rosiaite-type PbSb₂O₆(101̄2)/hexagonal GaN(112̄0) stack by r2SCAN+rVV10 -> work per unit area to separate the interface into two free surfaces 1.51 J m⁻², smallest cross-interface atomic separation 1.94 Å, interface dipole -0.62 eV